Relaxed structures from a DFT study of an O vacancy near the interface of orthorhombic Hf0.5Zr0.5O2(100) on amorphous Al2O3

They can include metastable forms and reference structures, such as a clean host or a free molecule. Learned potentials proposed many of the starting structures, and made any amorphous part.

A periodic cell (Al54Hf25O180Zr25, charge +1, net moment 1 μB), relaxed in r2SCAN:
284
Lattice="11.3069 0 0 0.0483 11.343 0 0 0 24.4208" pbc="T T T"
O 6.195 1.595 0.089
O 7.108 3.966 0.063
O 8.621 6.12 0.15
O 3.613 8.184 0.106
O 7.525 8.692 0.094
O 4.49 10.764 0.088
O 1.39 3.407 0.155
O 4.691 4.483 0.216
O 10.076 10.089 0.371
O 8.953 2.171 0.467
O 11.125 6.456 0.508
O 1.815 10.989 0.515
Zr 6.418 11.102 0.941
Zr 4.139 6.387 1.048
Zr 1.906 1.65 1.135
Zr 8.866 4.258 1.147
Zr 11.096 8.326 1.228
Hf 1.073 5.069 1.412
Hf 9.867 0.621 1.542
Hf 5.538 3.044 1.458
Hf 7.545 7.217 1.496
Hf 3.249 9.733 1.461
O 3.785 1.817 1.794
O 8.166 10.945 1.958
O 10.653 4.026 2.059
O 1.545 8.596 2.062
O 5.929 6.165 2.22
O 9.438 7.924 2.412
O 0.41 1.136 2.492
O 2.793 5.639 2.523
O 5.086 10.214 2.469
O 7.309 3.411 2.565
O 6.063 1.216 2.7
O 3.864 7.999 2.728
O 1.631 3.394 2.778
O 8.37 5.675 2.787
O 10.572 10.274 2.851
O 0.37 6.4 3.095
O 7.09 8.539 3.101
O 2.64 10.938 3.121
O 9.387 1.762 3.208
O 4.872 3.936 3.218
Zr 4.348 0.641 3.722
Zr 8.8 9.66 3.704
Zr 11.145 2.892 3.78
Zr 2.112 7.428 3.786
Zr 6.589 5.13 3.861
Hf 7.553 1.847 4.074
Hf 3.068 4.085 4.111
Hf 9.879 6.372 4.071
Hf 5.324 8.656 4.086
Hf 0.801 10.897 4.095
O 3.167 2.02 4.625
O 0.937 8.859 4.643
O 7.711 11.117 4.623
O 9.995 4.338 4.655
O 5.435 6.614 4.696
O 0.143 1.278 5.133
O 2.407 5.824 5.132
O 9.211 8.097 5.09
O 4.684 10.391 5.125
O 6.933 3.534 5.194
O 5.796 1.306 5.372
O 1.303 3.552 5.408
O 8.089 5.836 5.382
O 3.549 8.128 5.383
O 10.358 10.373 5.43
O 8.838 2.022 5.831
O 4.339 4.288 5.846
O 11.122 6.563 5.815
O 6.62 8.849 5.808
O 2.08 11.078 5.841
Zr 1.947 1.786 6.407
Zr 8.744 4.087 6.414
Zr 4.224 6.364 6.409
Zr 11.004 8.631 6.399
Zr 6.506 10.904 6.388
Hf 9.978 0.615 6.722
Hf 5.495 2.877 6.747
Hf 0.961 5.144 6.725
Hf 7.763 7.422 6.713
Hf 3.258 9.697 6.743
O 3.785 1.71 7.301
O 10.58 3.981 7.304
O 6.08 6.257 7.258
O 1.535 8.576 7.298
O 8.317 10.815 7.311
O 0.451 1.107 7.749
O 2.73 5.656 7.726
O 7.262 3.41 7.78
O 9.522 7.95 7.771
O 5.049 10.198 7.808
O 6.15 1.152 8.04
O 8.451 5.673 7.999
O 3.899 7.954 8.011
O 10.653 10.198 8.035
O 1.61 3.385 8.058
O 9.397 1.76 8.494
O 4.896 3.976 8.498
O 0.372 6.286 8.463
O 7.165 8.507 8.468
O 2.683 10.803 8.511
Zr 4.388 0.586 9.045
Zr 6.622 5.161 9.023
Zr 2.115 7.386 9.011
Zr 11.101 2.866 9.057
Zr 8.85 9.714 9.079
Hf 0.818 10.828 9.3
Hf 7.601 1.862 9.422
Hf 3.092 4.012 9.362
Hf 9.879 6.394 9.357
Hf 5.386 8.581 9.402
O 5.361 6.541 9.837
O 3.189 1.971 9.944
O 0.935 8.817 9.933
O 10.054 4.368 10.001
O 7.71 11.174 9.975
O 0.18 1.192 10.332
O 2.43 5.73 10.262
O 6.998 3.587 10.38
O 9.297 8.116 10.434
O 4.736 10.333 10.523
O 8.057 5.891 10.565
O 10.3 10.439 10.64
O 5.736 1.349 10.723
O 1.302 3.483 10.729
O 3.515 8.066 10.68
O 6.767 8.89 11.034
O 8.881 2.024 11.182
O 4.345 4.235 11.23
O 11.124 6.618 11.199
O 2.1 10.921 11.207
Zr 1.876 1.573 11.542
Zr 4.104 6.273 11.645
Zr 8.626 4.167 11.674
Zr 11.058 8.763 11.658
Zr 6.531 10.876 11.703
Hf 0.824 5.072 11.89
Hf 7.881 7.421 11.972
Hf 3.386 9.562 12.076
Hf 10.016 0.626 12.177
Hf 5.338 2.749 12.211
O 5.916 6.797 12.361
O 10.468 4.147 12.665
O 8.444 10.689 12.715
O 3.42 1.982 12.776
O 2.356 5.962 12.763
O 1.507 8.555 12.835
O 0.39 1.655 12.964
O 7.087 3.404 12.992
O 8.338 5.72 13.129
O 11.117 10.372 13.125
O 6.103 0.927 13.233
O 9.667 8.099 13.155
O 5.207 9.832 13.198
O 3.841 7.751 13.459
O 7.369 8.264 13.849
O 9.414 1.987 13.924
O 1.373 3.895 13.934
Al 5.648 7.718 13.923
O 2.88 10.489 13.904
Al 10.955 3.004 13.956
O 4.422 3.815 14.129
Al 2.149 7.192 14.094
Al 8.663 9.515 14.081
Al 2.898 2.924 14.192
Al 1.218 9.934 14.175
Al 7.885 2.706 14.38
O 0.351 6.457 14.557
Al 7.697 5.717 14.771
O 5.945 6.069 14.824
Al 10.162 7.364 14.766
Al 4.273 9.872 14.828
Al 6.353 0.314 14.857
Al 4.487 5.157 15.224
O 1.775 8.525 15.339
O 7.751 10.546 15.272
O 8.087 4.118 15.443
Al 0.977 4.988 15.424
O 2.788 5.837 15.375
O 10.046 9.062 15.429
O 6.936 1.8 15.519
O 5.233 8.498 15.514
O 2.412 2.15 15.606
O 10.807 3.895 15.598
O 0.804 10.973 15.63
O 8.905 6.61 15.759
O 4.96 11.222 15.794
Al 1.63 0.936 16.46
Al 11.053 9.956 16.602
Al 9.376 3.987 16.675
O 4.45 4.87 16.971
Al 6.089 8.138 17.029
Al 2.347 8.744 17.014
Al 8.24 10.297 16.955
Al 7.335 1.987 17.2
O 1.187 5.234 17.234
O 9.088 2.313 17.271
O 6.635 6.46 17.447
O 7.811 8.647 17.362
O 9.844 10.903 17.441
Al 2.937 5.681 17.477
Al 4.416 11.029 17.516
O 2.724 0.349 17.742
O 7.302 0.279 17.736
O 0.496 1.41 17.735
Al 8.551 6.889 17.705
O 3.148 7.402 17.782
O 0.783 9.193 17.819
O 6.462 3.219 17.919
Al 5.94 4.851 17.931
O 5.218 9.423 17.91
O 9.001 5.084 18.003
Al 10.131 1.203 18.204
O 10.345 7.176 18.24
Al 0.222 5.863 18.59
O 5.087 0.413 18.951
Al 1.65 1.038 19.142
O 3.118 5.351 19.302
Al 0.063 8.348 19.304
Al 6.915 0.13 19.461
O 1.228 7.005 19.481
Al 4.978 9.194 19.635
O 1.7 2.811 19.716
O 5.868 4.942 19.692
O 7.998 6.822 19.707
O 10.203 2.106 19.761
O 10.874 4.73 19.772
Al 3.06 7.223 19.788
O 5.012 7.469 19.86
O 3.213 9.18 19.853
O 8.766 0.172 20.012
Al 9.062 5.133 19.966
O 0.531 11.188 19.963
O 9.836 8.915 20.121
Al 3.053 3.881 20.24
O 4.455 2.848 20.345
O 8.133 3.7 20.315
Al 6.331 6.46 20.349
O 6.379 10.043 20.316
O 2.799 0.516 20.43
Al 4.469 1.099 20.449
O 6.812 1.634 20.379
Al 0.106 3.187 20.394
Al 6.286 3.385 20.493
Al 8.607 1.978 20.639
Al 2.059 10.238 20.749
Al 10.247 10.601 20.656
O 0.826 8.944 20.972
Al 8.915 7.715 21.143
O 9.324 6.001 21.561
O 3.043 7.171 21.8
O 2.5 4.3 21.922
O 5.003 0.297 21.959
O 7.731 8.738 22.012
O 0.221 2.751 22.106
O 6.443 6.262 22.082
Al 6.332 10.298 22.09
O 6.251 3.521 22.297
O 8.749 2.058 22.399
O 0.463 6.36 22.437
Al 0.27 8.118 22.41
O 2.784 10.112 22.412
O 10.301 10.588 22.404
O 5.292 8.897 22.529
Al 2.122 5.904 22.642
Al 3.589 8.561 22.802
Al 1.792 2.983 22.91
O 9.858 8.005 22.881
Al 3.652 0.145 23.114
Al 6.591 7.79 23.107
Al 10.058 5.999 23.291
O 2.734 1.602 23.367
Al 7.316 2.487 23.418
Al 10.191 2.469 23.411
Al 6.058 4.982 23.41
Al 8.846 9.602 23.402
O 7.434 10.885 23.373
O 10.037 4.223 23.768
O 0.814 8.943 23.828
Al 0.252 10.688 23.819
O 11.146 1.108 24.236
O 5.914 6.694 24.328
O 2.413 5.837 24.369

A periodic cell (Al54Hf25O180Zr25, charge +2), relaxed in r2SCAN:
284
Lattice="11.3069 0 0 0.0483 11.343 0 0 0 24.4208" pbc="T T T"
O 6.174 1.599 0.087
O 7.087 3.967 0.075
O 3.582 8.201 0.093
O 7.469 8.718 0.092
O 4.466 10.767 0.054
O 1.376 3.413 0.19
O 4.668 4.492 0.206
O 8.59 6.126 0.165
O 8.904 2.163 0.442
O 10.046 10.072 0.382
O 11.099 6.455 0.51
O 1.799 10.992 0.487
Zr 6.39 11.108 0.936
Zr 4.122 6.402 1.046
Zr 1.89 1.642 1.144
Zr 8.836 4.272 1.167
Zr 11.076 8.322 1.231
Hf 1.054 5.082 1.435
Hf 9.841 0.621 1.542
Hf 5.524 3.055 1.453
Hf 7.514 7.233 1.493
Hf 3.231 9.745 1.455
O 3.769 1.826 1.783
O 8.142 10.956 1.946
O 10.633 4.035 2.061
O 1.531 8.613 2.055
O 5.908 6.172 2.221
O 9.421 7.937 2.413
O 0.39 1.15 2.486
O 2.783 5.655 2.535
O 5.065 10.235 2.452
O 7.295 3.426 2.57
O 6.049 1.233 2.699
O 3.854 8.018 2.722
O 1.613 3.414 2.798
O 8.349 5.695 2.796
O 10.554 10.295 2.85
O 0.358 6.425 3.092
O 7.075 8.559 3.096
O 2.623 10.971 3.1
O 9.371 1.778 3.195
O 4.86 3.945 3.218
Zr 4.336 0.664 3.718
Zr 8.786 9.675 3.703
Zr 11.129 2.908 3.783
Zr 2.108 7.446 3.785
Zr 6.572 5.148 3.867
Hf 7.541 1.868 4.072
Hf 3.059 4.108 4.118
Hf 9.865 6.394 4.073
Hf 5.314 8.678 4.084
Hf 0.789 10.918 4.089
O 3.163 2.044 4.625
O 0.939 8.883 4.637
O 7.705 11.14 4.612
O 9.991 4.362 4.654
O 5.433 6.641 4.697
O 0.142 1.3 5.133
O 2.405 5.851 5.144
O 9.209 8.121 5.091
O 4.683 10.417 5.116
O 6.933 3.558 5.199
O 5.794 1.333 5.373
O 1.301 3.576 5.421
O 8.087 5.859 5.387
O 3.548 8.155 5.38
O 10.358 10.396 5.421
O 8.843 2.049 5.822
O 4.344 4.321 5.847
O 11.122 6.585 5.812
O 6.62 8.874 5.805
O 2.081 11.105 5.831
Zr 1.95 1.811 6.405
Zr 8.752 4.113 6.411
Zr 4.229 6.395 6.412
Zr 11.014 8.657 6.388
Zr 6.516 10.931 6.382
Hf 9.988 0.644 6.712
Hf 5.502 2.911 6.742
Hf 0.969 5.175 6.73
Hf 7.769 7.45 6.71
Hf 3.264 9.73 6.736
O 3.789 1.753 7.296
O 10.585 4.02 7.308
O 6.083 6.29 7.264
O 1.546 8.599 7.295
O 8.337 10.838 7.293
O 2.744 5.683 7.746
O 0.46 1.14 7.756
O 7.271 3.444 7.785
O 9.537 7.977 7.766
O 5.059 10.234 7.796
O 6.16 1.187 8.03
O 8.457 5.704 8.002
O 3.91 7.989 8.01
O 10.689 10.223 8.01
O 1.613 3.421 8.072
O 9.41 1.795 8.482
O 4.906 4.006 8.509
O 0.388 6.324 8.466
O 7.19 8.541 8.469
O 2.698 10.842 8.501
Zr 4.395 0.643 9.027
Zr 6.635 5.189 9.029
Zr 2.125 7.437 9.007
Zr 11.107 2.898 9.057
Zr 8.901 9.738 9.05
Hf 0.831 10.876 9.302
Hf 7.609 1.909 9.404
Hf 3.095 4.066 9.361
Hf 9.892 6.408 9.351
Hf 5.411 8.629 9.376
O 5.376 6.59 9.841
O 3.209 2.026 9.949
O 7.744 11.201 9.93
O 10.063 4.389 10.002
O 0.965 8.856 9.951
O 2.444 5.794 10.294
O 0.196 1.239 10.355
O 7.007 3.621 10.389
O 9.317 8.132 10.429
O 4.801 10.401 10.491
O 8.078 5.897 10.569
O 10.327 10.459 10.593
O 5.747 1.394 10.717
O 3.535 8.155 10.691
O 1.343 3.541 10.76
O 6.735 8.898 11.059
O 8.881 2.056 11.159
O 4.341 4.3 11.245
O 11.176 6.635 11.199
O 2.14 10.976 11.168
Zr 1.91 1.638 11.559
Zr 4.135 6.353 11.62
Zr 8.675 4.178 11.691
Zr 11.073 8.776 11.653
Zr 6.631 10.943 11.662
Hf 0.918 5.148 11.918
Hf 7.887 7.429 11.95
Hf 3.517 9.733 12.012
Hf 10.044 0.663 12.15
Hf 5.354 2.829 12.184
O 5.945 6.699 12.396
O 10.581 4.188 12.685
O 8.508 10.645 12.657
O 3.479 1.94 12.8
O 2.457 6.026 12.847
O 0.423 1.669 12.987
O 7.059 3.567 12.996
O 1.439 8.524 13.015
O 11.14 10.417 13.047
O 8.447 5.733 13.127
O 9.672 8.079 13.113
O 6.491 1.123 13.181
O 5.314 10.203 13.246
O 3.971 7.995 13.443
O 9.389 1.982 13.831
O 7.358 8.255 13.8
O 2.886 10.575 13.784
Al 10.956 3.001 13.977
Al 5.741 7.547 14.001
Al 8.671 9.475 14.04
O 1.474 3.792 14.124
Al 1.241 10.026 14.069
Al 7.706 2.442 14.225
O 4.438 3.676 14.247
Al 2.258 7.265 14.195
Al 2.952 2.717 14.349
Al 6.232 0.107 14.658
Al 7.724 5.468 14.71
O 0.435 6.53 14.692
Al 10.12 7.263 14.706
O 5.989 5.92 14.831
Al 4.119 9.597 14.76
O 7.736 10.475 15.202
Al 4.503 5.059 15.274
O 8.056 3.878 15.401
O 2.879 5.894 15.42
O 2.429 8.704 15.441
O 10.016 8.954 15.38
O 6.819 1.598 15.494
Al 0.996 4.974 15.461
O 5.274 8.367 15.528
O 10.79 3.889 15.615
O 0.736 10.837 15.592
O 2.565 1.809 15.744
O 8.879 6.465 15.702
O 4.922 10.988 15.697
Al 1.736 0.573 16.546
Al 10.965 9.85 16.563
Al 9.329 3.865 16.655
Al 8.174 10.225 16.886
O 4.445 4.828 17.028
Al 6.109 8.037 17.039
Al 7.314 1.897 17.11
O 1.238 5.208 17.247
Al 2.376 8.909 17.23
O 9.091 2.187 17.303
O 7.823 8.557 17.305
O 2.877 10.667 17.312
O 9.78 10.818 17.38
Al 4.638 10.923 17.422
Al 2.972 5.743 17.485
O 6.635 6.374 17.462
Al 8.543 6.793 17.606
O 7.209 0.175 17.69
O 0.604 1.095 17.841
O 0.686 9.127 17.807
O 6.481 3.128 17.898
Al 5.962 4.758 17.941
O 3.144 7.465 17.853
O 5.263 9.329 17.933
O 8.956 5.003 17.961
O 10.297 7.124 18.196
Al 10.089 1.045 18.254
Al 0.207 5.851 18.539
O 5.015 0.451 18.874
O 3.127 5.381 19.329
Al 11.287 8.285 19.299
Al 6.865 0.145 19.415
Al 1.22 1.214 19.512
O 1.187 6.98 19.46
O 5.88 4.866 19.702
O 7.962 6.764 19.724
Al 4.971 9.141 19.661
O 8.856 0.231 19.833
O 10.389 2.099 19.764
O 1.629 2.935 19.824
O 10.802 4.813 19.762
Al 3.022 7.213 19.816
Al 8.998 5.146 19.941
O 4.991 7.429 19.897
O 3.195 9.167 19.861
O 9.758 8.862 20.119
O 2.669 0.505 20.223
O 0.406 11.145 20.161
O 8.168 3.65 20.279
Al 3.069 3.928 20.278
O 6.349 10.077 20.299
Al 4.33 1.081 20.365
O 6.852 1.588 20.39
O 4.423 2.824 20.35
Al 6.298 6.401 20.355
Al 6.295 3.319 20.516
Al 0.048 3.371 20.5
Al 8.662 1.969 20.608
Al 1.99 10.202 20.714
Al 10.134 10.519 20.695
O 0.771 8.885 20.949
Al 8.855 7.66 21.17
O 9.266 5.952 21.587
O 2.986 7.197 21.808
O 4.88 0.297 21.877
O 2.525 4.336 21.963
O 7.681 8.714 22.006
O 6.384 6.245 22.093
Al 6.245 10.341 22.075
O 0.209 2.822 22.158
O 6.279 3.496 22.302
O 8.776 2.037 22.372
O 0.428 6.326 22.439
Al 0.224 8.082 22.404
O 2.713 10.148 22.372
O 10.165 10.551 22.427
O 5.229 8.914 22.486
Al 2.099 5.928 22.671
Al 3.526 8.595 22.797
Al 1.793 3.035 22.948
O 9.814 7.972 22.881
Al 3.593 0.155 23.113
Al 6.523 7.803 23.093
O 2.698 1.62 23.34
Al 10.014 5.989 23.306
O 7.368 10.897 23.339
Al 7.35 2.469 23.443
Al 10.174 2.474 23.43
Al 6.04 4.968 23.411
Al 8.783 9.59 23.406
O 9.995 4.22 23.791
O 0.779 8.94 23.8
Al 0.2 10.673 23.813
O 11.112 1.094 24.224
O 5.889 6.713 24.336
O 2.385 5.854 24.392

A periodic cell (Al54Hf25O180Zr25, charge +2), relaxed in r2SCAN:
284
Lattice="11.3069 0 0 0.0483 11.343 0 0 0 24.4208" pbc="T T T"
O 6.164 1.615 0.081
O 7.084 3.981 0.072
O 3.585 8.211 0.097
O 7.484 8.718 0.092
O 4.466 10.783 0.059
O 1.37 3.424 0.176
O 4.666 4.504 0.205
O 8.591 6.132 0.161
O 8.901 2.172 0.444
O 10.054 10.081 0.396
O 11.097 6.462 0.506
O 1.797 11.005 0.496
Zr 6.388 11.125 0.942
Zr 4.119 6.41 1.049
Zr 1.883 1.658 1.141
Zr 8.837 4.275 1.165
Zr 11.077 8.325 1.239
Hf 1.052 5.087 1.43
Hf 9.84 0.627 1.548
Hf 5.517 3.065 1.452
Hf 7.517 7.234 1.496
Hf 3.229 9.754 1.455
O 3.763 1.832 1.779
O 8.139 10.963 1.951
O 10.633 4.037 2.06
O 1.531 8.62 2.061
O 5.91 6.17 2.219
O 9.42 7.938 2.414
O 0.392 1.15 2.489
O 2.78 5.655 2.531
O 5.064 10.236 2.451
O 7.293 3.425 2.564
O 6.044 1.236 2.696
O 3.852 8.017 2.72
O 1.613 3.412 2.789
O 8.35 5.693 2.793
O 10.547 10.299 2.861
O 0.355 6.429 3.085
O 7.072 8.559 3.093
O 2.623 10.965 3.109
O 9.37 1.783 3.198
O 4.858 3.947 3.218
Zr 4.334 0.657 3.719
Zr 8.782 9.67 3.708
Zr 11.132 2.903 3.784
Zr 2.106 7.444 3.786
Zr 6.574 5.142 3.865
Hf 7.538 1.862 4.071
Hf 3.057 4.102 4.115
Hf 9.865 6.388 4.075
Hf 5.311 8.671 4.083
Hf 0.788 10.911 4.094
O 3.162 2.037 4.625
O 0.932 8.876 4.641
O 7.704 11.136 4.616
O 9.995 4.356 4.658
O 5.431 6.634 4.694
O 0.138 1.291 5.133
O 2.4 5.841 5.134
O 9.205 8.112 5.09
O 4.679 10.407 5.114
O 6.93 3.547 5.192
O 5.79 1.32 5.371
O 1.298 3.564 5.415
O 8.085 5.846 5.384
O 3.543 8.144 5.378
O 10.355 10.386 5.433
O 8.841 2.037 5.824
O 4.339 4.306 5.848
O 11.12 6.577 5.811
O 6.62 8.865 5.797
O 2.08 11.094 5.834
Zr 1.951 1.799 6.405
Zr 8.748 4.097 6.412
Zr 4.223 6.379 6.408
Zr 11.007 8.646 6.395
Zr 6.506 10.918 6.383
Hf 9.98 0.632 6.718
Hf 5.497 2.891 6.743
Hf 0.961 5.159 6.725
Hf 7.756 7.436 6.705
Hf 3.258 9.715 6.737
O 3.786 1.731 7.306
O 10.582 3.999 7.319
O 6.078 6.273 7.26
O 1.538 8.59 7.297
O 8.322 10.832 7.303
O 2.734 5.666 7.727
O 0.456 1.123 7.752
O 7.266 3.419 7.769
O 9.523 7.963 7.765
O 5.051 10.21 7.791
O 6.158 1.163 8.035
O 8.454 5.68 8
O 3.901 7.965 8.004
O 10.665 10.211 8.031
O 1.62 3.394 8.061
O 9.409 1.78 8.495
O 4.913 3.978 8.512
O 0.379 6.311 8.456
O 7.171 8.523 8.456
O 2.689 10.824 8.505
Zr 4.4 0.594 9.039
Zr 6.633 5.167 9.025
Zr 2.118 7.403 8.997
Zr 11.121 2.869 9.06
Zr 8.863 9.729 9.063
Hf 9.877 6.423 9.338
Hf 0.828 10.854 9.299
Hf 7.608 1.877 9.41
Hf 3.106 4.004 9.361
Hf 5.395 8.573 9.387
O 5.364 6.536 9.845
O 0.964 8.848 9.941
O 3.22 1.976 9.967
O 10.141 4.407 10.048
O 7.726 11.187 9.963
O 0.204 1.207 10.349
O 2.442 5.732 10.262
O 7.076 3.609 10.36
O 9.297 8.139 10.425
O 4.744 10.329 10.492
O 8.096 5.891 10.566
O 10.31 10.461 10.628
O 5.752 1.367 10.725
O 1.341 3.475 10.721
O 3.513 8.054 10.671
O 6.776 8.877 11.017
O 11.141 6.677 11.147
O 8.925 2.042 11.18
O 2.113 10.94 11.212
O 4.357 4.22 11.271
Zr 1.908 1.599 11.571
Zr 11.059 8.786 11.643
Zr 8.681 4.158 11.675
Zr 4.093 6.261 11.655
Zr 6.552 10.868 11.662
Hf 0.819 5.123 11.778
Hf 7.881 7.411 11.958
Hf 3.369 9.555 12.03
Hf 10.047 0.638 12.173
Hf 5.32 2.724 12.26
O 5.931 6.764 12.35
O 10.591 4.18 12.712
O 8.462 10.672 12.7
O 2.317 5.874 12.807
O 3.44 1.915 12.86
O 1.505 8.529 12.863
O 0.415 1.65 12.975
O 7.095 3.4 12.975
O 8.37 5.7 13.129
O 9.678 8.068 13.14
O 5.212 9.794 13.106
O 11.128 10.36 13.116
O 6.148 0.898 13.206
O 3.844 7.692 13.418
O 9.45 2.031 13.913
Al 5.64 7.68 13.904
O 7.368 8.244 13.855
O 2.901 10.471 13.901
Al 11.022 3.004 14.007
Al 2.169 7.172 14.136
Al 8.705 9.477 14.051
Al 1.233 9.896 14.17
O 1.484 3.664 14.286
O 4.466 3.7 14.253
Al 3.002 2.702 14.416
Al 7.919 2.74 14.361
O 0.394 6.455 14.621
Al 10.172 7.311 14.748
Al 4.366 9.913 14.698
Al 6.507 0.305 14.797
Al 7.691 5.715 14.754
O 5.934 6.058 14.822
Al 4.491 5.119 15.247
O 7.854 10.531 15.252
O 2.825 5.858 15.411
O 1.882 8.562 15.394
O 10.059 9.002 15.412
O 7.03 1.78 15.497
O 8.056 4.125 15.452
Al 1.003 4.968 15.479
O 5.183 8.505 15.487
O 10.773 3.947 15.637
O 0.726 10.939 15.589
O 5.137 11.16 15.701
O 2.787 1.762 15.827
O 8.908 6.583 15.75
Al 1.822 0.564 16.508
Al 11.014 9.911 16.579
Al 9.346 4.025 16.676
Al 8.254 10.285 16.947
O 4.458 4.889 17.007
Al 6.113 8.103 16.968
Al 2.298 8.85 17.11
O 2.962 10.56 17.106
Al 7.387 1.979 17.179
O 9.153 2.314 17.27
O 1.222 5.232 17.27
O 7.833 8.631 17.315
O 6.643 6.452 17.427
Al 4.676 10.942 17.399
O 9.849 10.918 17.422
Al 2.963 5.756 17.476
O 7.283 0.258 17.711
Al 8.547 6.887 17.671
O 0.732 1.144 17.828
O 3.143 7.487 17.792
O 6.5 3.21 17.877
Al 5.969 4.837 17.922
O 0.703 9.22 17.865
O 5.312 9.368 17.915
O 8.945 5.093 18.008
Al 10.236 1.199 18.122
O 10.321 7.179 18.225
Al 0.216 5.89 18.57
O 5.031 0.474 18.838
O 3.129 5.405 19.318
Al 11.314 8.337 19.323
Al 6.91 0.151 19.444
Al 1.306 1.214 19.518
O 1.21 7.021 19.465
Al 4.968 9.167 19.631
O 10.347 2.093 19.712
O 5.902 4.922 19.686
O 7.965 6.828 19.718
O 1.624 2.941 19.834
O 10.807 4.819 19.767
Al 3.034 7.244 19.811
O 4.986 7.455 19.878
O 3.203 9.183 19.855
O 8.754 0.199 20.002
Al 8.999 5.175 19.956
O 9.78 8.905 20.135
O 2.742 0.502 20.204
O 0.438 11.201 20.196
O 6.8 1.642 20.349
O 4.422 2.865 20.334
O 8.175 3.669 20.282
Al 3.058 3.954 20.277
O 6.326 10.095 20.298
Al 4.405 1.114 20.357
Al 6.304 6.453 20.359
Al 0.023 3.351 20.48
Al 6.29 3.376 20.509
Al 8.629 1.968 20.613
Al 2.017 10.22 20.725
Al 10.143 10.569 20.72
O 0.791 8.917 20.965
Al 8.867 7.706 21.176
O 9.263 5.988 21.582
O 2.997 7.211 21.809
O 4.915 0.325 21.885
O 2.507 4.352 21.958
O 7.683 8.752 22.006
O 0.189 2.811 22.14
O 6.397 6.274 22.091
Al 6.268 10.341 22.08
O 6.271 3.529 22.296
O 8.756 2.057 22.372
O 0.426 6.352 22.433
Al 0.228 8.11 22.414
O 2.739 10.166 22.376
O 5.242 8.927 22.503
O 10.198 10.566 22.451
Al 2.096 5.947 22.669
Al 3.54 8.608 22.801
Al 1.776 3.04 22.934
O 9.815 7.996 22.884
Al 3.618 0.18 23.107
Al 6.537 7.821 23.104
O 2.693 1.631 23.323
Al 10.017 6.003 23.308
Al 7.334 2.49 23.44
Al 10.162 2.479 23.431
Al 6.041 4.992 23.416
Al 8.796 9.612 23.421
O 7.378 10.91 23.357
O 9.995 4.229 23.781
O 0.789 8.95 23.815
Al 0.213 10.687 23.83
O 11.112 1.11 24.233
O 5.889 6.723 24.335
O 2.382 5.868 24.39
